Al3B3N3SbP2 (P31m) was studied in DFT-r2SCAN, where its theoretical smallest direct gap equals 0.876 eV. Within DFT-HSE06, GdSc2ZnN (P4/mmm) (at 2.5 GPa) is found to have a net magnetic moment of 1.5 μB/atom. Hg₂Zn₅S₅Se₂ (R3m) ((0001) biaxial strain, ε = +1.6%) was studied in DFT-PBEsol, where its mean electron effective mass equals 0.08 m_e. Within HSEsol, SnSc6Te10 (R-3m) is found to have a theoretical smallest direct gap of 1.321 eV. Within GFN1-xTB (tight binding), In2GaAlN4 (Amm2) (-1% uniaxial strain along [100]) is found to have an energy relative to the unstrained cell of 0.504 meV/atom and a uniaxial stress, positive in tension of -1.100 GPa. AlBPSb (Pm) (-2% biaxial strain in the (001) plane) was studied in DFT-r2SCAN, where its reflectance at 589 nm equals 33.49 %, its refractive index at 589 nm equals 3.719, its extinction coefficient at 589 nm equals 0.314, its refractive index at 193 nm equals 1.528 and its extinction coefficient at 193 nm equals 2.861. LiPbCoH₆ (P3m1) was studied in DFT-HSE06 (remark: doubtful: it includes the strain energy of another functional's geometry), where its formation energy equals 0.0 eV/atom. RhPt₈ (I4/mmm) (-1.5% uniaxial deformation along [001]) was studied in DFT-r2SCAN, where its mean transverse strain equals 0.635 %.